r²SCAN run on PtMg2 (space group No. 180), -1% equibiaxial strain in (10-10) finished: atomic volume = 18 Å³ per atom
PBE+U run on Ta2Mn2CaO9 (space group No. 36) finished: unit-cell parameter a = 24.02 Å, unit-cell edge length b = 5.490 Å, unit-cell parameter c = 5.472 Å
PBE+D3(BJ) run on Au5Sb (space group No. 155) finished: density of states within about 0.2 eV of the Fermi energy = 0.282 states/eV per atom
MACE-MPA-0 (machine-learned potential) run on ordered Ga0.75Al0.25N (space group No. 166) finished: atomic volume = 9 Å³ per atom
PET-OMat-S (machine-learned potential) run on B1 ScS, under biaxial strain of +4.5% in the (111) plane, other dimensions fixed (remark: without LO-TO splitting) finished: highest optical phonon frequency at Γ = 254 cm^-1
PET-OMat-S (machine-learned potential) run on ordered Ga0.75Al0.25As (space group No. 115), +1% equibiaxial strain in (001) finished: strain energy per atom = 1.503 meV/atom, direction-averaged in-plane stress σip (positive for tension) = 1.003 GPa
GFN1-xTB (tight binding) run on Ga4P3N (space group No. 8), -1.2% equibiaxial strain in (010) finished: strain energy per atom = 2.676 meV/atom, direction-averaged in-plane stress σip (positive for tension) = -1.789 GPa
PBE+U run on Al2Ni2Gd5 (space group No. 55) finished: theoretical band gap on the k-point mesh, which may exceed the true gap (0 if below 0.1 eV) = 0.00 eV
LDA run on Al7PAs5Sb (space group R3m) finished: atomic volume = 23 Å³ per atom
PET-OMat-S (machine-learned potential) run on 4H-SiC, +2.4% equibiaxial strain in (0001) finished: strain energy per atom = 20.45 meV/atom, direction-averaged in-plane stress σip (positive for tension) = 12.35 GPa
GGA-PBEsol run on AuCs3Te (space group No. 194) finished: theoretical band gap = 2.0 eV
TASK run on CaF2 (space group No. 225) finished: theoretical band gap = 10.6 eV [experiment: band gap = 11.92 eV]